First-principles data

Compound & Symmetry & Method & Remark & Mixing energy relative to GeS2 and SiS2 in the Fdd2 structure [meV atom⁻¹] \\
\hline
SiGe2S6 & Fdd2 & DFT-HSE06 & doubtful: it includes the strain energy of another functional's geometry & 0.179 \\